First-principles data

Compound  Symmetry  Theory  Mean atomic volume [Å3/atom]
TiSe3  P21/m  rVV10  22.5